Computed values

compound, symmetry, case, functional, ħω_min of the three B normal modes (frozen host) [meV], ħω_2 of B in the frozen host (ω_1 ≤ ω_2 ≤ ω_3) [meV], highest vibrational mode energy ħω of B (host atoms fixed) [meV]
AlCTa2, "P63/mmc, no. 194", "V_Ta–B complex, B surrounded by 2 Al and 4 Ta, one Al atom transferred from the Al to the Ta sublattice", r²SCAN, 28, 39, 40